Simulation summary

Crystal, Theory, Remark, Result
Sr-ended SrSnO3(010)/Ti(0001) interface, r²SCAN+rVV10 with HSE06 band edges, -, electron barrier height -0.32 eV
interface between crystalline MoAlN2 and HfO2, r²SCAN with HSE06 band edges, a learned potential made the glass; doubtful, hole barrier height 4.357 eV
film of rhombohedral Ni3Se2(01-12) on orthorhombic Mo2C(010), r²SCAN+rVV10, -, ideal work of separation 2.84 J/m2; shortest film–substrate distance 1.86 Å; junction contact potential 0.68 eV
Zn0.125Cd0.875Se0.625Te0.375/MgTe on MgTe(001), HSE06 + SOC, -, conduction-band offset (MgTe minus Zn0.125Cd0.875Se0.625Te0.375) 1.515 eV; valence-band offset (Zn0.125Cd0.875Se0.625Te0.375 minus MgTe) 0.444 eV; calculated band gap of Zn0.125Cd0.875Se0.625Te0.375 1.044 eV; calculated band gap of MgTe 3.003 eV